Relaxed structures from a DFT study of Hf at the coincidence interface of Mo(110) with Ti-terminated TiN(111)

They can include metastable forms and reference structures, such as a clean host or a free molecule. Learned potentials proposed many of the starting structures, and made any amorphous part.

A periodic cell (HfMo83N39Ti52), relaxed in r2SCAN with the first 40 atoms held:
175
Lattice="7.2762 2.5725 0 -1.819 12.8626 0 1.4082 1.3979 23.1221" pbc="T T T"
N 3.259 3.461 18.85
N 6.189 3.461 18.849
N 0.016 13.747 18.849
N 1.681 6.017 18.855
N 4.643 6.024 18.851
N 7.595 6.029 18.851
N 3.031 8.578 18.867
N 5.992 8.583 18.862
N 7.358 11.148 18.868
N 1.496 11.155 18.86
N 4.421 11.15 18.865
N 2.935 13.741 18.851
N 5.852 13.734 18.855
Ti 1.846 2.611 20.042
Ti 4.768 2.605 20.049
Ti 3.209 5.189 20.025
Ti 6.176 5.189 20.032
Ti 1.546 7.737 20.031
Ti 4.521 7.745 20.024
Ti 7.502 7.755 20.022
Ti 2.92 10.304 20.05
Ti 5.861 10.306 20.041
Ti -0.001 10.304 20.053
Ti 1.472 12.885 20.053
Ti 4.369 12.88 20.054
Ti 5.852 15.462 20.052
Mo 3.229 3.897 22.427
Mo 5.931 3.897 22.409
Mo 2.426 6.517 22.389
Mo 5.132 6.501 22.402
Mo 7.82 6.482 22.423
Mo 1.534 9.121 22.399
Mo 4.26 9.118 22.399
Mo 6.982 9.105 22.392
Mo 0.562 11.66 22.371
Mo 3.323 11.675 22.378
Mo 6.073 11.687 22.39
Mo -0.437 14.193 22.389
Mo 2.311 14.204 22.375
Mo 5.072 14.217 22.37
Mo 0.953 1.243 1.496
Mo 0.055 3.824 1.518
Mo 2.773 3.82 1.514
Mo 5.499 3.817 1.503
Mo 1.894 6.396 1.503
Mo 4.614 6.393 1.52
Mo 0.979 8.974 1.469
Mo 3.713 8.97 1.476
Mo 6.443 8.969 1.49
Mo 0.05 11.54 1.461
Mo 2.783 11.547 1.464
Mo 5.519 11.546 1.462
Mo 1.863 14.106 1.482
Mo 4.595 14.109 1.47
Mo 1.87 2.537 3.716
Mo 4.601 2.534 3.707
Mo 0.962 5.109 3.718
Mo 3.692 5.11 3.719
Mo 6.423 5.104 3.729
Mo 0.058 7.682 3.701
Mo 2.783 7.682 3.71
Mo 5.51 7.683 3.716
Mo -0.847 10.253 3.692
Mo 1.881 10.253 3.695
Mo 4.608 10.255 3.699
Mo 0.964 12.828 3.707
Mo 3.699 12.823 3.691
Mo 5.513 15.394 3.703
Mo 5.531 3.845 5.92
Mo 1.87 6.4 5.939
Mo 4.603 6.402 5.949
Mo 0.966 8.966 5.932
Mo 3.696 8.967 5.935
Mo 6.425 8.97 5.941
Mo 0.056 11.53 5.928
Mo 2.781 11.536 5.926
Mo 5.517 11.537 5.92
Mo 1.865 14.091 5.91
Mo 4.613 14.108 5.936
Mo 0.969 1.25 5.951
Mo 0.054 3.835 5.951
Mo 2.778 3.83 5.954
Mo 0.042 7.683 8.147
Mo -0.836 10.249 8.149
Mo 1.874 10.25 8.135
Mo 4.595 10.256 8.134
Mo 1.834 2.544 8.196
Hf 4.614 2.538 8.195
Mo 0.948 5.116 8.188
Mo 6.43 5.114 8.198
Mo 3.666 5.154 8.189
Mo 2.769 7.682 8.158
Mo 5.502 7.687 8.173
Mo 0.972 12.824 8.171
Mo 3.728 12.782 8.157
Mo 5.572 15.395 8.181
Mo 1.02 1.269 10.42
Mo 2.771 3.816 10.421
Mo 1.804 6.363 10.395
Mo 4.538 6.368 10.396
Mo 7.287 6.387 10.411
Mo 3.637 8.948 10.391
Mo 6.358 8.939 10.387
Mo 0.921 8.959 10.392
Mo 5.501 11.547 10.385
Mo 0.123 11.564 10.373
Mo 2.817 11.564 10.361
Mo 1.943 14.116 10.448
Mo 4.689 14.149 10.394
Mo 5.543 3.852 10.456
Ti 1.806 2.599 12.739
Ti 4.706 2.594 12.741
Ti 0.346 5.178 12.739
Ti 3.274 5.181 12.738
Ti 6.187 5.174 12.732
Ti 4.677 7.749 12.745
Ti 1.425 12.874 12.739
Ti 5.79 15.452 12.741
Ti 1.709 7.744 12.76
Ti 0.043 10.293 12.76
Ti 3.021 10.296 12.761
Ti 6.007 10.307 12.765
Ti 4.36 12.866 12.751
N 3.257 1.737 13.938
N 1.776 4.328 13.924
N 4.698 4.323 13.93
N 7.616 4.313 13.935
N 0.229 6.903 13.919
N 3.183 6.906 13.917
N 6.122 6.906 13.92
N 1.576 9.462 13.931
N 4.54 9.468 13.923
N 0.01 12.019 13.938
N 2.947 12.022 13.936
N 5.895 12.027 13.936
N 4.361 14.593 13.937
Ti 3.223 3.463 15.133
Ti 6.15 3.458 15.132
Ti 1.703 6.044 15.137
Ti 4.641 6.043 15.135
Ti 7.572 6.039 15.133
Ti 0.139 8.606 15.143
Ti 3.091 8.611 15.14
Ti 6.038 8.616 15.138
Ti 1.515 11.168 15.135
Ti 4.463 11.172 15.14
Ti -0.019 13.742 15.132
Ti 2.911 13.74 15.131
Ti 5.847 13.738 15.134
N 1.793 2.598 16.389
N 4.721 2.596 16.392
N 3.199 5.17 16.385
N 6.137 5.17 16.386
N 1.632 7.741 16.394
N 4.582 7.741 16.389
N 7.531 7.742 16.386
N 0.068 10.311 16.401
N 3.009 10.312 16.4
N 5.957 10.312 16.398
N 1.478 12.883 16.398
N 4.408 12.883 16.4
N 5.827 15.457 16.395
Ti 1.748 4.311 17.65
Ti 3.123 6.875 17.644
Ti 6.075 6.879 17.644
Ti 4.503 9.437 17.648
Ti 7.449 9.441 17.646
Ti 4.693 4.314 17.653
Ti 7.632 4.314 17.657
Ti 1.563 9.438 17.651
Ti 0.048 12.02 17.654
Ti 2.974 12.016 17.653
Ti 5.904 12.012 17.652
Ti 1.47 14.603 17.657
Ti 4.398 14.598 17.657

A periodic cell (HfMo83N39Ti52), relaxed in r2SCAN with the first 40 atoms held:
175
Lattice="7.2762 2.5725 0 -1.819 12.8626 0 1.4082 1.3979 23.1221" pbc="T T T"
N 3.259 3.461 18.85
N 6.189 3.461 18.849
N 0.016 13.747 18.849
N 1.681 6.017 18.855
N 4.643 6.024 18.851
N 7.595 6.029 18.851
N 3.031 8.578 18.867
N 5.992 8.583 18.862
N 7.358 11.148 18.868
N 1.496 11.155 18.86
N 4.421 11.15 18.865
N 2.935 13.741 18.851
N 5.852 13.734 18.855
Ti 1.846 2.611 20.042
Ti 4.768 2.605 20.049
Ti 3.209 5.189 20.025
Ti 6.176 5.189 20.032
Ti 1.546 7.737 20.031
Ti 4.521 7.745 20.024
Ti 7.502 7.755 20.022
Ti 2.92 10.304 20.05
Ti 5.861 10.306 20.041
Ti -0.001 10.304 20.053
Ti 1.472 12.885 20.053
Ti 4.369 12.88 20.054
Ti 5.852 15.462 20.052
Mo 3.229 3.897 22.427
Mo 5.931 3.897 22.409
Mo 2.426 6.517 22.389
Mo 5.132 6.501 22.402
Mo 7.82 6.482 22.423
Mo 1.534 9.121 22.399
Mo 4.26 9.118 22.399
Mo 6.982 9.105 22.392
Mo 0.562 11.66 22.371
Mo 3.323 11.675 22.378
Mo 6.073 11.687 22.39
Mo -0.437 14.193 22.389
Mo 2.311 14.204 22.375
Mo 5.072 14.217 22.37
Mo 0.952 1.242 1.493
Mo 0.055 3.82 1.523
Mo 2.774 3.822 1.51
Mo 5.498 3.818 1.502
Mo 1.892 6.394 1.505
Mo 4.613 6.396 1.515
Mo 0.979 8.972 1.467
Mo 3.713 8.971 1.477
Mo 6.444 8.967 1.489
Mo 0.051 11.541 1.464
Mo 2.784 11.544 1.459
Mo 5.518 11.548 1.466
Mo 1.864 14.107 1.485
Mo 4.593 14.11 1.472
Mo 1.873 2.531 3.726
Mo 4.595 2.538 3.71
Mo 0.964 5.108 3.721
Mo 3.692 5.106 3.721
Mo 6.42 5.108 3.719
Mo 0.058 7.682 3.704
Mo 2.784 7.681 3.707
Mo 5.51 7.681 3.716
Mo -0.846 10.25 3.688
Mo 1.883 10.253 3.693
Mo 4.609 10.253 3.699
Mo 0.966 12.822 3.696
Mo 3.696 12.828 3.702
Mo 5.508 15.397 3.7
Mo 0.986 1.272 5.915
Mo 1.875 6.397 5.947
Mo 4.596 6.399 5.945
Mo 0.971 8.962 5.922
Mo 3.696 8.964 5.937
Mo 6.424 8.966 5.941
Mo 0.061 11.536 5.929
Mo 2.782 11.53 5.922
Mo 5.51 11.535 5.925
Mo 1.881 14.112 5.944
Mo 4.593 14.091 5.903
Mo 0.054 3.829 5.955
Mo 2.782 3.834 5.955
Mo 5.508 3.829 5.954
Mo 0.037 7.683 8.143
Mo -0.822 10.207 8.145
Mo 1.883 10.247 8.139
Mo 4.59 10.249 8.135
Mo 1.888 2.543 8.199
Mo 4.568 2.546 8.193
Mo 0.959 5.111 8.184
Mo 3.683 5.113 8.195
Mo 6.401 5.153 8.193
Mo 2.764 7.682 8.162
Mo 5.497 7.679 8.173
Mo 1.027 12.824 8.168
Mo 3.701 12.822 8.159
Hf 5.528 15.401 8.185
Mo 2.77 3.828 10.42
Mo 5.535 3.831 10.424
Mo 1.805 6.36 10.385
Mo 4.536 6.367 10.401
Mo 7.284 6.378 10.407
Mo 3.634 8.943 10.394
Mo 6.356 8.933 10.385
Mo 0.92 8.954 10.401
Mo 5.5 11.544 10.377
Mo 0.122 11.579 10.373
Mo 2.811 11.555 10.368
Mo 1.956 14.142 10.411
Mo 4.681 14.119 10.433
Mo 1.034 1.291 10.45
Ti 1.81 2.599 12.733
Ti 4.702 2.596 12.74
Ti 0.349 5.179 12.736
Ti 3.273 5.179 12.734
Ti 6.183 5.179 12.738
Ti 4.676 7.749 12.749
Ti 1.426 12.876 12.745
Ti 4.358 12.87 12.75
Ti 5.787 15.453 12.742
Ti 1.708 7.746 12.759
Ti 0.042 10.292 12.757
Ti 3.022 10.297 12.765
Ti 6.005 10.306 12.763
N 3.257 1.736 13.938
N 1.776 4.33 13.924
N 4.698 4.323 13.929
N 7.615 4.317 13.934
N 0.228 6.902 13.917
N 3.182 6.907 13.917
N 6.124 6.906 13.919
N 1.576 9.461 13.932
N 4.541 9.469 13.924
N 0.011 12.02 13.937
N 2.945 12.022 13.938
N 5.894 12.027 13.935
N 4.359 14.595 13.939
Ti 3.224 3.463 15.132
Ti 6.149 3.458 15.132
Ti 1.704 6.046 15.135
Ti 4.64 6.043 15.135
Ti 7.572 6.04 15.134
Ti 0.139 8.606 15.142
Ti 3.091 8.613 15.142
Ti 6.038 8.616 15.137
Ti 1.514 11.169 15.137
Ti 4.463 11.173 15.139
Ti -0.019 13.744 15.131
Ti 2.911 13.74 15.133
Ti 5.847 13.74 15.133
N 1.793 2.598 16.388
N 4.72 2.597 16.392
N 3.198 5.17 16.385
N 6.137 5.171 16.386
N 1.631 7.741 16.394
N 4.583 7.741 16.389
N 7.531 7.742 16.386
N 0.067 10.311 16.401
N 3.009 10.312 16.401
N 5.957 10.312 16.398
N 1.477 12.884 16.398
N 4.408 12.883 16.401
N 5.827 15.458 16.395
Ti 1.748 4.311 17.649
Ti 3.122 6.874 17.643
Ti 6.075 6.88 17.645
Ti 4.504 9.438 17.649
Ti 7.449 9.441 17.645
Ti 4.694 4.314 17.654
Ti 7.632 4.315 17.656
Ti 1.563 9.437 17.65
Ti 0.048 12.021 17.655
Ti 2.975 12.016 17.653
Ti 5.904 12.013 17.652
Ti 1.47 14.603 17.658
Ti 4.398 14.598 17.656

A periodic cell (HfMo83N39Ti52), relaxed in r2SCAN with the first 40 atoms held:
175
Lattice="7.2762 2.5725 0 -1.819 12.8626 0 1.4082 1.3979 23.1221" pbc="T T T"
N 3.259 3.461 18.85
N 6.189 3.461 18.849
N 0.016 13.747 18.849
N 1.681 6.017 18.855
N 4.643 6.024 18.851
N 7.595 6.029 18.851
N 3.031 8.578 18.867
N 5.992 8.583 18.862
N 7.358 11.148 18.868
N 1.496 11.155 18.86
N 4.421 11.15 18.865
N 2.935 13.741 18.851
N 5.852 13.734 18.855
Ti 1.846 2.611 20.042
Ti 4.768 2.605 20.049
Ti 3.209 5.189 20.025
Ti 6.176 5.189 20.032
Ti 1.546 7.737 20.031
Ti 4.521 7.745 20.024
Ti 7.502 7.755 20.022
Ti 2.92 10.304 20.05
Ti 5.861 10.306 20.041
Ti -0.001 10.304 20.053
Ti 1.472 12.885 20.053
Ti 4.369 12.88 20.054
Ti 5.852 15.462 20.052
Mo 3.229 3.897 22.427
Mo 5.931 3.897 22.409
Mo 2.426 6.517 22.389
Mo 5.132 6.501 22.402
Mo 7.82 6.482 22.423
Mo 1.534 9.121 22.399
Mo 4.26 9.118 22.399
Mo 6.982 9.105 22.392
Mo 0.562 11.66 22.371
Mo 3.323 11.675 22.378
Mo 6.073 11.687 22.39
Mo -0.437 14.193 22.389
Mo 2.311 14.204 22.375
Mo 5.072 14.217 22.37
Mo 0.953 1.243 1.493
Mo 0.054 3.823 1.52
Mo 2.775 3.82 1.515
Mo 5.501 3.818 1.507
Mo 1.894 6.393 1.507
Mo 4.614 6.397 1.514
Mo 0.979 8.974 1.468
Mo 3.712 8.972 1.477
Mo 6.445 8.971 1.488
Mo 0.049 11.543 1.466
Mo 2.784 11.545 1.46
Mo 5.521 11.548 1.464
Mo 1.865 14.106 1.481
Mo 4.595 14.109 1.468
Mo 1.878 2.534 3.713
Mo 4.607 2.532 3.71
Mo 0.963 5.113 3.716
Mo 3.696 5.106 3.729
Mo 6.422 5.11 3.719
Mo 0.058 7.683 3.704
Mo 2.784 7.684 3.71
Mo 5.509 7.684 3.713
Mo -0.848 10.254 3.693
Mo 1.881 10.255 3.695
Mo 4.609 10.256 3.696
Mo 0.968 12.824 3.696
Mo 3.699 12.827 3.694
Mo 5.512 15.401 3.714
Mo 0.955 1.23 5.917
Mo 2.802 3.846 5.921
Mo 1.879 6.404 5.942
Mo 4.605 6.409 5.945
Mo 0.968 8.971 5.93
Mo 3.698 8.973 5.936
Mo 6.422 8.975 5.932
Mo 0.058 11.537 5.932
Mo 2.79 11.539 5.923
Mo 5.513 11.542 5.93
Mo 1.888 14.108 5.943
Mo 4.61 14.103 5.936
Mo 0.05 3.831 5.95
Mo 5.515 3.824 5.955
Mo 0.049 7.685 8.142
Mo -0.844 10.253 8.145
Mo 1.881 10.259 8.135
Mo 4.602 10.257 8.137
Hf 1.882 2.538 8.199
Mo 4.662 2.53 8.193
Mo 3.696 5.117 8.193
Mo 6.377 5.116 8.194
Mo 0.934 5.158 8.181
Mo 2.776 7.691 8.158
Mo 5.494 7.692 8.177
Mo 1.001 12.785 8.168
Mo 3.716 12.825 8.162
Mo 5.521 15.397 8.183
Mo 5.533 3.83 10.423
Mo 1.807 6.365 10.388
Mo 4.544 6.377 10.4
Mo 7.291 6.373 10.412
Mo 6.359 8.942 10.397
Mo 0.927 8.966 10.389
Mo 3.641 8.954 10.393
Mo 0.131 11.574 10.369
Mo 2.824 11.567 10.368
Mo 5.506 11.551 10.374
Mo 1.957 14.142 10.412
Mo 4.692 14.136 10.393
Mo 1.006 1.246 10.456
Mo 2.776 3.841 10.456
Ti 1.809 2.598 12.741
Ti 4.709 2.593 12.74
Ti 0.347 5.179 12.741
Ti 3.277 5.177 12.735
Ti 6.183 5.175 12.738
Ti 4.673 7.748 12.749
Ti 1.425 12.87 12.744
Ti 4.359 12.869 12.748
Ti 5.788 15.451 12.734
Ti 1.709 7.744 12.756
Ti 0.04 10.292 12.757
Ti 3.02 10.296 12.764
Ti 6.005 10.305 12.765
N 3.258 1.735 13.936
N 1.776 4.328 13.926
N 4.699 4.32 13.93
N 7.615 4.315 13.935
N 0.228 6.902 13.918
N 3.181 6.907 13.918
N 6.123 6.905 13.919
N 1.574 9.461 13.931
N 4.54 9.469 13.925
N 0.011 12.019 13.937
N 2.946 12.021 13.937
N 5.894 12.027 13.935
N 4.359 14.592 13.938
Ti 3.225 3.463 15.134
Ti 6.15 3.456 15.133
Ti 1.703 6.045 15.137
Ti 4.64 6.042 15.134
Ti 7.572 6.039 15.134
Ti 0.139 8.604 15.142
Ti 3.09 8.612 15.141
Ti 6.037 8.615 15.139
Ti 1.514 11.168 15.137
Ti 4.462 11.173 15.139
Ti -0.019 13.742 15.132
Ti 2.911 13.738 15.132
Ti 5.848 13.739 15.131
N 1.792 2.597 16.389
N 4.72 2.596 16.392
N 3.199 5.169 16.385
N 6.137 5.17 16.386
N 1.631 7.741 16.394
N 4.582 7.741 16.389
N 7.531 7.742 16.386
N 0.067 10.311 16.401
N 3.009 10.312 16.401
N 5.956 10.312 16.398
N 1.478 12.883 16.398
N 4.408 12.883 16.4
N 5.827 15.457 16.395
Ti 1.748 4.311 17.649
Ti 3.122 6.874 17.643
Ti 6.075 6.879 17.646
Ti 4.503 9.437 17.648
Ti 7.448 9.441 17.646
Ti 4.694 4.314 17.654
Ti 7.632 4.314 17.657
Ti 1.562 9.437 17.65
Ti 0.047 12.021 17.655
Ti 2.974 12.016 17.654
Ti 5.904 12.012 17.652
Ti 1.47 14.603 17.658
Ti 4.398 14.598 17.656

A periodic cell (HfMo83N39Ti52), relaxed in r2SCAN with the first 40 atoms held:
175
Lattice="7.2762 2.5725 0 -1.819 12.8626 0 1.4082 1.3979 23.1221" pbc="T T T"
N 3.259 3.461 18.85
N 6.189 3.461 18.849
N 0.016 13.747 18.849
N 1.681 6.017 18.855
N 4.643 6.024 18.851
N 7.595 6.029 18.851
N 3.031 8.578 18.867
N 5.992 8.583 18.862
N 7.358 11.148 18.868
N 1.496 11.155 18.86
N 4.421 11.15 18.865
N 2.935 13.741 18.851
N 5.852 13.734 18.855
Ti 1.846 2.611 20.042
Ti 4.768 2.605 20.049
Ti 3.209 5.189 20.025
Ti 6.176 5.189 20.032
Ti 1.546 7.737 20.031
Ti 4.521 7.745 20.024
Ti 7.502 7.755 20.022
Ti 2.92 10.304 20.05
Ti 5.861 10.306 20.041
Ti -0.001 10.304 20.053
Ti 1.472 12.885 20.053
Ti 4.369 12.88 20.054
Ti 5.852 15.462 20.052
Mo 3.229 3.897 22.427
Mo 5.931 3.897 22.409
Mo 2.426 6.517 22.389
Mo 5.132 6.501 22.402
Mo 7.82 6.482 22.423
Mo 1.534 9.121 22.399
Mo 4.26 9.118 22.399
Mo 6.982 9.105 22.392
Mo 0.562 11.66 22.371
Mo 3.323 11.675 22.378
Mo 6.073 11.687 22.39
Mo -0.437 14.193 22.389
Mo 2.311 14.204 22.375
Mo 5.072 14.217 22.37
Mo 0.952 1.243 1.491
Mo 0.055 3.823 1.519
Mo 2.775 3.819 1.516
Mo 5.499 3.82 1.498
Mo 1.894 6.393 1.504
Mo 4.613 6.395 1.517
Mo 0.979 8.974 1.471
Mo 3.714 8.969 1.475
Mo 6.445 8.967 1.489
Mo 0.05 11.542 1.465
Mo 2.785 11.545 1.462
Mo 5.52 11.545 1.46
Mo 1.863 14.106 1.482
Mo 4.594 14.11 1.475
Mo 1.87 2.536 3.716
Mo 4.599 2.533 3.72
Mo 0.966 5.107 3.721
Mo 3.696 5.106 3.724
Mo 6.422 5.106 3.721
Mo 0.061 7.681 3.704
Mo 2.786 7.682 3.71
Mo 5.513 7.681 3.713
Mo -0.848 10.255 3.7
Mo 1.886 10.25 3.69
Mo 4.612 10.253 3.697
Mo 0.962 12.826 3.694
Mo 3.699 12.823 3.69
Mo 5.502 15.402 3.704
Mo 0.966 1.257 5.95
Mo 1.876 6.393 5.947
Mo 0.966 8.961 5.927
Mo 3.704 8.961 5.926
Mo 6.426 8.963 5.943
Mo 0.043 11.52 5.896
Mo 2.79 11.536 5.923
Mo 5.512 11.529 5.92
Mo 1.9 14.135 5.907
Mo 4.61 14.113 5.936
Mo 0.049 3.827 5.95
Mo 2.785 3.83 5.959
Mo 5.515 3.833 5.955
Mo 4.602 6.397 5.954
Mo 0.034 7.677 8.145
Mo -0.846 10.247 8.147
Mo 1.9 10.206 8.135
Mo 4.602 10.246 8.139
Mo 4.624 2.547 8.195
Mo 1.863 2.583 8.194
Mo 0.956 5.104 8.185
Mo 3.696 5.109 8.191
Mo 6.42 5.114 8.199
Mo 2.762 7.683 8.159
Mo 5.495 7.68 8.176
Hf 0.987 12.83 8.173
Mo 3.762 12.824 8.155
Mo 5.484 15.412 8.186
Mo 1.025 1.273 10.421
Mo 2.769 3.821 10.416
Mo 5.537 3.843 10.423
Mo 1.807 6.355 10.384
Mo 4.541 6.365 10.392
Mo 7.284 6.379 10.412
Mo 3.636 8.937 10.402
Mo 6.358 8.93 10.387
Mo 0.92 8.953 10.395
Mo 0.119 11.545 10.415
Mo 5.494 11.536 10.386
Mo 2.809 11.571 10.366
Mo 4.694 14.15 10.392
Mo 1.975 14.163 10.439
Ti 1.807 2.604 12.738
Ti 4.706 2.596 12.733
Ti 0.347 5.179 12.74
Ti 3.275 5.18 12.732
Ti 6.184 5.176 12.732
Ti 4.674 7.75 12.749
Ti 1.424 12.877 12.747
Ti 5.783 15.455 12.742
Ti 1.707 7.744 12.759
Ti 0.039 10.292 12.763
Ti 3.02 10.298 12.759
Ti 6.004 10.306 12.765
Ti 4.361 12.871 12.752
N 3.256 1.739 13.937
N 1.777 4.33 13.923
N 4.697 4.325 13.929
N 7.615 4.316 13.934
N 0.228 6.902 13.918
N 3.182 6.906 13.916
N 6.123 6.906 13.919
N 1.576 9.462 13.932
N 4.54 9.468 13.924
N 0.009 12.021 13.938
N 2.946 12.023 13.935
N 5.892 12.027 13.938
N 4.358 14.594 13.938
Ti 3.223 3.463 15.133
Ti 6.149 3.459 15.131
Ti 1.703 6.044 15.135
Ti 4.64 6.044 15.133
Ti 7.571 6.04 15.133
Ti 0.138 8.605 15.144
Ti 3.09 8.613 15.141
Ti 6.038 8.617 15.139
Ti 1.513 11.17 15.136
Ti 4.462 11.173 15.141
Ti -0.02 13.744 15.131
Ti 2.911 13.742 15.131
Ti 5.847 13.741 15.135
N 1.792 2.599 16.388
N 4.72 2.597 16.392
N 3.199 5.171 16.385
N 6.136 5.171 16.385
N 1.631 7.741 16.394
N 4.582 7.742 16.389
N 7.531 7.742 16.386
N 0.067 10.311 16.402
N 3.008 10.312 16.4
N 5.956 10.312 16.398
N 1.477 12.884 16.398
N 4.407 12.883 16.4
N 5.826 15.458 16.395
Ti 1.748 4.312 17.649
Ti 3.123 6.874 17.644
Ti 6.075 6.879 17.645
Ti 4.503 9.437 17.648
Ti 7.449 9.441 17.646
Ti 4.693 4.314 17.653
Ti 7.632 4.314 17.656
Ti 1.563 9.438 17.65
Ti 0.048 12.021 17.655
Ti 2.974 12.016 17.654
Ti 5.904 12.012 17.652
Ti 1.47 14.603 17.657
Ti 4.398 14.598 17.656

A periodic cell (HfMo83N39Ti52), relaxed in r2SCAN with the first 40 atoms held:
175
Lattice="7.2762 2.5725 0 -1.819 12.8626 0 1.4082 1.3979 23.1221" pbc="T T T"
N 3.259 3.461 18.85
N 6.189 3.461 18.849
N 0.016 13.747 18.849
N 1.681 6.017 18.855
N 4.643 6.024 18.851
N 7.595 6.029 18.851
N 3.031 8.578 18.867
N 5.992 8.583 18.862
N 7.358 11.148 18.868
N 1.496 11.155 18.86
N 4.421 11.15 18.865
N 2.935 13.741 18.851
N 5.852 13.734 18.855
Ti 1.846 2.611 20.042
Ti 4.768 2.605 20.049
Ti 3.209 5.189 20.025
Ti 6.176 5.189 20.032
Ti 1.546 7.737 20.031
Ti 4.521 7.745 20.024
Ti 7.502 7.755 20.022
Ti 2.92 10.304 20.05
Ti 5.861 10.306 20.041
Ti -0.001 10.304 20.053
Ti 1.472 12.885 20.053
Ti 4.369 12.88 20.054
Ti 5.852 15.462 20.052
Mo 3.229 3.897 22.427
Mo 5.931 3.897 22.409
Mo 2.426 6.517 22.389
Mo 5.132 6.501 22.402
Mo 7.82 6.482 22.423
Mo 1.534 9.121 22.399
Mo 4.26 9.118 22.399
Mo 6.982 9.105 22.392
Mo 0.562 11.66 22.371
Mo 3.323 11.675 22.378
Mo 6.073 11.687 22.39
Mo -0.437 14.193 22.389
Mo 2.311 14.204 22.375
Mo 5.072 14.217 22.37
Mo 0.954 1.242 1.492
Mo 0.056 3.822 1.522
Mo 2.776 3.821 1.519
Mo 5.5 3.818 1.503
Mo 1.894 6.397 1.501
Mo 4.613 6.396 1.517
Mo 0.979 8.975 1.469
Mo 3.714 8.974 1.475
Mo 6.445 8.968 1.492
Mo 0.05 11.541 1.462
Mo 2.785 11.547 1.462
Mo 5.52 11.549 1.463
Mo 1.865 14.105 1.478
Mo 4.594 14.112 1.473
Mo 1.884 2.531 3.717
Mo 4.606 2.538 3.721
Mo 0.966 5.109 3.726
Mo 3.694 5.112 3.719
Mo 6.429 5.107 3.717
Mo 0.058 7.685 3.704
Mo 2.782 7.686 3.707
Mo 5.51 7.688 3.711
Mo -0.848 10.257 3.693
Mo 1.881 10.257 3.692
Mo 4.608 10.257 3.699
Mo 0.968 12.828 3.7
Mo 3.697 12.828 3.696
Mo 5.516 15.397 3.703
Mo 0.073 3.847 5.919
Mo 5.5 3.803 5.92
Mo 1.88 6.411 5.938
Mo 4.599 6.404 5.944
Mo 0.969 8.976 5.931
Mo 3.694 8.977 5.925
Mo 6.43 8.978 5.935
Mo 0.066 11.54 5.929
Mo 2.787 11.544 5.932
Mo 5.515 11.547 5.929
Mo 1.884 14.104 5.944
Mo 4.61 14.11 5.94
Mo 0.977 1.246 5.95
Mo 2.785 3.825 5.956
Mo 0.054 7.693 8.143
Mo -0.838 10.262 8.146
Mo 1.887 10.259 8.138
Mo 4.608 10.258 8.133
Mo 1.93 2.528 8.198
Mo 4.61 2.532 8.194
Mo 0.963 5.121 8.186
Mo 3.641 5.117 8.189
Hf 6.423 5.112 8.198
Mo 2.767 7.695 8.162
Mo 5.479 7.734 8.17
Mo 0.988 12.828 8.174
Mo 3.707 12.83 8.158
Mo 5.549 15.358 8.18
Mo 1.022 1.268 10.421
Mo 2.767 3.816 10.42
Mo 1.813 6.374 10.394
Mo 4.549 6.361 10.4
Mo 6.36 8.944 10.39
Mo 0.929 8.97 10.39
Mo 3.641 8.958 10.403
Mo 0.136 11.576 10.375
Mo 2.825 11.57 10.358
Mo 5.51 11.557 10.371
Mo 1.958 14.129 10.411
Mo 4.697 14.145 10.389
Mo 5.515 3.809 10.457
Mo 7.293 6.402 10.451
Ti 1.813 2.596 12.74
Ti 4.708 2.592 12.733
Ti 0.35 5.176 12.743
Ti 3.273 5.177 12.738
Ti 6.185 5.173 12.741
Ti 4.676 7.749 12.748
Ti 1.423 12.874 12.738
Ti 4.357 12.867 12.747
Ti 5.789 15.447 12.741
Ti 1.705 7.743 12.759
Ti 0.04 10.292 12.76
Ti 3.019 10.295 12.764
Ti 6.005 10.305 12.761
N 3.257 1.734 13.938
N 1.778 4.325 13.926
N 4.698 4.321 13.931
N 7.617 4.313 13.934
N 0.226 6.903 13.92
N 3.181 6.905 13.916
N 6.123 6.904 13.922
N 1.574 9.462 13.932
N 4.539 9.467 13.924
N 0.01 12.018 13.938
N 2.946 12.021 13.935
N 5.892 12.026 13.934
N 4.359 14.592 13.938
Ti 3.224 3.461 15.135
Ti 6.15 3.456 15.133
Ti 1.702 6.042 15.137
Ti 4.639 6.043 15.135
Ti 7.573 6.038 15.136
Ti 0.138 8.605 15.142
Ti 3.089 8.61 15.141
Ti 6.037 8.616 15.139
Ti 1.513 11.168 15.135
Ti 4.463 11.171 15.139
Ti -0.019 13.74 15.131
Ti 2.912 13.739 15.129
Ti 5.847 13.737 15.133
N 1.793 2.597 16.389
N 4.721 2.595 16.392
N 3.199 5.169 16.386
N 6.136 5.17 16.386
N 1.63 7.74 16.394
N 4.582 7.741 16.389
N 7.531 7.741 16.387
N 0.067 10.31 16.401
N 3.009 10.312 16.4
N 5.956 10.312 16.398
N 1.478 12.883 16.398
N 4.407 12.882 16.4
N 5.827 15.457 16.395
Ti 3.122 6.874 17.645
Ti 6.075 6.879 17.645
Ti 4.503 9.437 17.649
Ti 7.449 9.441 17.645
Ti 1.749 4.311 17.651
Ti 4.694 4.314 17.654
Ti 7.633 4.314 17.657
Ti 1.563 9.437 17.651
Ti 0.048 12.02 17.655
Ti 2.974 12.016 17.653
Ti 5.904 12.011 17.652
Ti 1.47 14.602 17.657
Ti 4.398 14.598 17.656
